compound, space group, system, method, result
CuO2Zr4, Cmcm, -, r²SCAN, "ħω_p (r²SCAN) 3.34 eV; 300 K resistivity of 8-nm-wide square nanowires calculated with the r²SCAN functional 50.2 μΩ·cm; phonon contribution to the resistivity at 77 K (Ziman formula, r2SCAN meta-GGA) 7.57 μΩ·cm; Drude mean free time of electrons at 300 K from the r2SCAN functional 8.0 fs; phonon-limited temperature coefficient of resistivity α (r2SCAN, 300 K) 0.379 % per K; ρ_max/ρ_min over crystal directions in r2SCAN 1.98"
Ta3B2, P4/mbm, -, "the bands' velocities (r2SCAN, with PBEsol's spin-orbit correction)", ħω_p (r²SCAN) 4.57 eV
Al3Mg2Zn, R-3m, -, r²SCAN, "ħω_p (r²SCAN) 8.60 eV; 300 K resistivity of 8-nm-wide square nanowires calculated with the r²SCAN functional 15.7 μΩ·cm; phonon contribution to the resistivity at 77 K (Ziman formula, r2SCAN meta-GGA) 1.25 μΩ·cm; Drude mean free time of electrons at 300 K from the r2SCAN functional 7.6 fs; temperature coefficient of the phonon-limited resistivity at 300 K 0.372 % per K; ρ_max/ρ_min over crystal directions in r2SCAN 1.38"
Hf2Ti3C4, C2/m, spin-orbit: if heavy, "the bands' velocities (r2SCAN, with PBEsol's spin-orbit correction)", ħω_p (r²SCAN) 3.41 eV
Ti2ReHg, P4/mmm, -, "the bands' velocities (r2SCAN, with PBEsol's spin-orbit correction)", ħω_p (r²SCAN) 3.69 eV
As2BaCu3, C2/m, -, r²SCAN, "ħω_p (r²SCAN) 3.02 eV; 300 K resistivity of 8-nm-wide square nanowires calculated with the r²SCAN functional 34.4 μΩ·cm; phonon contribution to the resistivity at 77 K (Ziman formula, r2SCAN meta-GGA) 9.64 μΩ·cm; Drude mean free time of electrons at 300 K from the r2SCAN functional 11.2 fs; temperature coefficient of the phonon-limited resistivity at 300 K 0.348 % per K; ρ_max/ρ_min over crystal directions in r2SCAN 4.68"
SrMg2Au4, I4/mmm, -, "the bands' velocities (r2SCAN, with PBEsol's spin-orbit correction)", ħω_p (r²SCAN) 4.72 eV
MgOSc2, R-3m, -, r²SCAN, "ħω_p (r²SCAN) 3.09 eV; 300 K resistivity of 8-nm-wide square nanowires calculated with the r²SCAN functional 66.3 μΩ·cm; electron-phonon resistivity at 77 K in the Ziman approximation 4.56 μΩ·cm; Drude mean free time of electrons at 300 K from the r2SCAN functional 10.3 fs; phonon-limited temperature coefficient of resistivity α (r2SCAN, 300 K) 0.406 % per K; ρ_max/ρ_min over crystal directions in r2SCAN 1.29"
Ge6Os7Tm4, Im-3m, -, r²SCAN, "ħω_p (r²SCAN) 2.61 eV; 300 K resistivity of 8-nm-wide square nanowires calculated with the r²SCAN functional 137.3 μΩ·cm; phonon contribution to the resistivity at 77 K (Ziman formula, r2SCAN meta-GGA) 21.42 μΩ·cm; electron momentum relaxation time at 300 K (Drude model) 6.32 fs; phonon-limited temperature coefficient of resistivity α (r2SCAN, 300 K) 0.350 % per K; ρ_max/ρ_min over crystal directions in r2SCAN 1.00"
BSbZr2, P63/mmc, spin-orbit: if heavy, "the bands' velocities (r2SCAN, with PBEsol's spin-orbit correction)", ħω_p (r²SCAN) 4.33 eV
BaLaPb, I4/mmm, -, "the bands' velocities (r2SCAN, with PBEsol's spin-orbit correction)", ħω_p (r²SCAN) 1.66 eV